gaseous BMe(AsH3), name: (arsine)(methyl)boron; PBE0-D3(BJ)//ωB97X-D3(BJ) (remark: not checked against measurements; a ground state's spin is unsure); vertical ionization potential: 7.56 eV; ionization energy (adiabatic): 6.23 eV
gaseous Si(GeH3)F3, name: trifluoro(germyl)silane; CCSD(T)//ωB97X-D3(BJ); vertical ionization potential: 11.71 eV
gaseous Hf(SH)2, name: bis(sulfanyl)hafnium; CCSD(T)//ωB97X-D3(BJ) (remark: not checked against measurements); vertical ionization potential: 7.66 eV; ionization energy (adiabatic): 7.27 eV; E(neutral) − E(anion) with both at the neutral equilibrium geometry: 1.04 eV; EA_adiab: 1.16 eV; negative-ion vertical detachment energy: 1.21 eV
gaseous Si(CF3)Cl2, name: dichloro(trifluoromethyl)silicon; PBE0-D3(BJ)//ωB97X-D3(BJ) (remark: not checked against measurements); vertical ionization potential: 9.42 eV; ionization energy (adiabatic): 8.28 eV; E(neutral) − E(anion) with both at the neutral equilibrium geometry: 1.99 eV; negative-ion vertical detachment energy: 3.66 eV
gaseous BMe3(NCMe), name: (acetonitrile)trimethylboron; CCSD(T)//ωB97X-D3(BJ) (remark: not checked against measurements); vertical ionization potential: 9.45 eV; ionization energy (adiabatic): 8.25 eV; EA_adiab: 0.24 eV; negative-ion vertical detachment energy: 1.50 eV
gaseous InMe(OH2), name: aqua(methyl)indium; r2SCAN-D4//ωB97X-D3(BJ) (remark: not checked against measurements); vertical ionization potential: 6.97 eV; ionization energy (adiabatic): 6.64 eV; adiabatic electron affinity (anion is a weakly bound complex of fragments): 0.35 eV; vertical electron detachment energy of the weakly bound anionic fragment complex: 0.61 eV
gaseous MoCl2(NCMe), name: (acetonitrile)dichloromolybdenum; PBE0-D3(BJ)//ωB97X-D3(BJ) (remark: not checked against measurements); vertical ionization potential: 8.46 eV; adiabatic ionization potential with rearrangement of the cation: 7.49 eV; E(neutral) − E(anion) with both at the neutral equilibrium geometry: 1.25 eV
gaseous MnCl, name: manganese monochloride; ωB97M-V//ωB97X-D3(BJ) (remark: not checked against measurements); vertical ionization potential: 7.90 eV; ionization energy (adiabatic): 7.76 eV; E(neutral) − E(anion) with both at the neutral equilibrium geometry: 1.47 eV; EA_adiab: 1.54 eV; negative-ion vertical detachment energy: 1.63 eV
gaseous RuO2I, name: iododioxoruthenium; PBE0-D3(BJ)//ωB97X-D3(BJ) (remark: not checked against measurements); vertical ionization potential: 9.72 eV; EA_adiab: 3.33 eV
gaseous TaCl4(NH2), name: amidotetrachlorotantalum; r2SCAN-D4//ωB97X-D3(BJ) (remark: not checked against measurements); vertical ionization potential: 10.21 eV; ionization energy (adiabatic): 9.29 eV; E(neutral) − E(anion) with both at the neutral equilibrium geometry: 1.74 eV; EA_adiab: 1.98 eV; negative-ion vertical detachment energy: 2.24 eV
gaseous GeHMeCl2, name: dichloro(methyl)germane; B2GP-PLYP-D3(BJ)//ωB97X-D3(BJ) (remark: not checked against measurements); vertical ionization potential: 10.97 eV; ionization energy (adiabatic): 10.56 eV; EA_adiab: 0.72 eV; negative-ion vertical detachment energy: 2.77 eV
gaseous ZrF3(NH2), name: amidotrifluorozirconium; CCSD(T)//ωB97X-D3(BJ) (remark: not checked against measurements); vertical ionization potential: 10.63 eV; ionization energy (adiabatic): 9.84 eV; EA_adiab: 0.26 eV; negative-ion vertical detachment energy: 1.54 eV
gaseous MoClBr, name: bromochloromolybdenum; CCSD(T)//ωB97X-D3(BJ) (remark: not checked against measurements); vertical ionization potential: 8.65 eV; ionization energy (adiabatic): 8.52 eV; E(neutral) − E(anion) with both at the neutral equilibrium geometry: 1.86 eV; EA_adiab: 2.57 eV; negative-ion vertical detachment energy: 2.82 eV
gaseous NbEtF4, name: ethyltetrafluoroniobium; ωB97M-V//ωB97X-D3(BJ) (remark: not checked against measurements); vertical ionization potential: 10.75 eV; ionization energy (adiabatic): 9.34 eV; E(neutral) − E(anion) with both at the neutral equilibrium geometry: 0.98 eV; EA_adiab: 1.71 eV; negative-ion vertical detachment energy: 2.22 eV
gaseous BeF2, name: beryllium difluoride; PBE0-D3(BJ)//ωB97X-D3(BJ) (remark: not checked against measurements); vertical ionization potential: 14.73 eV; ionization energy (adiabatic): 14.57 eV
gaseous Ga(SiMe3)Cl2, name: dichloro(trimethylsilyl)gallium; ωB97M-V//ωB97X-D3(BJ) (remark: not checked against measurements); vertical ionization potential: 9.63 eV; ionization energy (adiabatic): 8.81 eV; E(neutral) − E(anion) with both at the neutral equilibrium geometry: 0.19 eV; EA_adiab: 1.18 eV; negative-ion vertical detachment energy: 2.21 eV
gaseous SiCpF2, name: (cyclopentadienyl)difluorosilicon; r2SCAN-D4//ωB97X-D3(BJ) (remark: not checked against measurements); vertical ionization potential: 8.82 eV; adiabatic ionization potential with rearrangement of the cation: 6.64 eV; E(neutral) − E(anion) with both at the neutral equilibrium geometry: 1.06 eV; adiabatic electron affinity (rearranged anion): 2.06 eV; anion VDE (rearranged anion structure): 2.80 eV
gaseous LaI2(OH), name: hydroxodiiodolanthanum; PBE0-D3(BJ)//ωB97X-D3(BJ) (remark: not checked against measurements); vertical ionization potential: 8.86 eV; adiabatic ionization potential with rearrangement of the cation: 8.15 eV; EA_adiab: 1.29 eV
gaseous In(OH2), name: aquaindium; CCSD(T)//ωB97X-D3(BJ) (remark: not checked against measurements); vertical ionization potential: 5.05 eV; ionization energy (adiabatic): 5.02 eV; adiabatic electron affinity (anion is a weakly bound complex of fragments): 0.51 eV; vertical electron detachment energy of the weakly bound anionic fragment complex: 0.62 eV
gaseous B(OiPr)2, name: diisopropoxoboron; PBE0-D3(BJ)//ωB97X-D3(BJ) (remark: not checked against measurements); vertical ionization potential: 7.57 eV; ionization energy (adiabatic): 5.57 eV; E(neutral) − E(anion) with both at the neutral equilibrium geometry: 0.02 eV; EA_adiab: 0.34 eV; negative-ion vertical detachment energy: 0.73 eV
gaseous SiHFCl2, name: dichlorofluorosilane; CCSD(T)//ωB97X-D3(BJ); vertical ionization potential: 12.34 eV; ionization energy (adiabatic): 11.67 eV; EA_adiab: 0.19 eV
gaseous GeCl2(py), name: dichloro(pyridine)germanium; PBE0-D3(BJ)//ωB97X-D3(BJ) (remark: not checked against measurements); vertical ionization potential: 8.63 eV; ionization energy (adiabatic): 7.92 eV; E(neutral) − E(anion) with both at the neutral equilibrium geometry: 0.66 eV; EA_adiab: 1.15 eV; negative-ion vertical detachment energy: 1.50 eV
gaseous Si(SiH3)3, name: tris(silyl)silicon; B2GP-PLYP-D3(BJ)//ωB97X-D3(BJ) (remark: not checked against measurements); vertical ionization potential: 7.75 eV; E(neutral) − E(anion) with both at the neutral equilibrium geometry: 1.60 eV; EA_adiab: 2.36 eV; negative-ion vertical detachment energy: 3.25 eV
gaseous Nb(NH2)3, name: triamidoniobium; PBE0-D3(BJ)//ωB97X-D3(BJ) (remark: not checked against measurements); vertical ionization potential: 6.51 eV; ionization energy (adiabatic): 5.73 eV
gaseous HfCp(NMe2)3, name: (cyclopentadienyl)tris(dimethylamido)hafnium; B2GP-PLYP-D3(BJ)//ωB97X-D3(BJ) (remark: not checked against measurements); vertical ionization potential: 7.14 eV; ionization energy (adiabatic): 6.72 eV
gaseous RuO4, name: ruthenium tetroxide; PBE0-D3(BJ)//ωB97X-D3(BJ) (remark: the double hybrid and the other functionals disagree); vertical ionization potential: 12.48 eV
gaseous Ru(C6H6), name: (benzene)ruthenium; r2SCAN-D4//ωB97X-D3(BJ) (remark: not checked against measurements); vertical ionization potential: 6.37 eV; ionization energy (adiabatic): 6.33 eV; E(neutral) − E(anion) with both at the neutral equilibrium geometry: 0.59 eV; EA_adiab: 0.65 eV; negative-ion vertical detachment energy: 0.60 eV
gaseous Fe(OH)(Me-amd), name: (N,N'-dimethylacetamidinato)(hydroxo)iron; B2GP-PLYP-D3(BJ)//ωB97X-D3(BJ) (remark: not checked against measurements); vertical ionization potential: 7.62 eV; ionization energy (adiabatic): 7.15 eV
gaseous PtO2, name: platinum dioxide; ωB97M-V//ωB97X-D3(BJ) (remark: not checked against measurements; unsure, as CCSD(T) disagrees; the double hybrid and the other functionals disagree; spin-contaminated); vertical ionization potential: 11.36 eV
gaseous GeCl2Br, name: bromodichlorogermyl radical; r2SCAN-D4//ωB97X-D3(BJ) (remark: not checked against measurements); vertical ionization potential: 9.42 eV; ionization energy (adiabatic): 8.45 eV; E(neutral) − E(anion) with both at the neutral equilibrium geometry: 2.82 eV; EA_adiab: 3.71 eV; negative-ion vertical detachment energy: 4.24 eV
gaseous GeEtCl2, name: dichloro(ethyl)germanium; PBE0-D3(BJ)//ωB97X-D3(BJ) (remark: not checked against measurements); vertical ionization potential: 8.54 eV; ionization energy (adiabatic): 7.54 eV; E(neutral) − E(anion) with both at the neutral equilibrium geometry: 1.89 eV; EA_adiab: 2.72 eV; negative-ion vertical detachment energy: 3.26 eV
gaseous Se(NH2)(NEtMe), name: amido(ethylmethylamido)selenium; r2SCAN-D4//ωB97X-D3(BJ) (remark: not checked against measurements); vertical ionization potential: 8.24 eV